Simulation summary

rev-vdW-DF2 gives a bilayer of GaSe-type Ga2SSe (S-Ga-Ga-Se from the bottom) on H-MoTe2 sliding from AbA BccB to AbA CaaC stacking (stacking listed bottom to top, anions in uppercase, layers strained to a common in-plane lattice constant) (remark: not checked against measurements; sensitive to the choice of valence shells) an interlayer binding energy (in AbA BccB stacking) of 18.75 meV/Å², a sliding barrier (out of AbA BccB stacking) of 23.03 meV per unit cell, a sliding barrier per area (out of AbA BccB stacking) of 2.049 meV/Å², a sliding barrier (out of AbA CaaC stacking) of 9.86 meV per unit cell and a peak interlayer shear stress (out of AbA BccB stacking) of 450 MPa. optB86b-vdW predicts that 4L GaSe (AbbA/BaaB/AccA/CaaC) (stacking listed bottom to top, anions in uppercase) (remark: not checked against measurements; sensitive to the choice of valence shells) has an interlayer binding energy (per interface) of 18.63 meV/Å².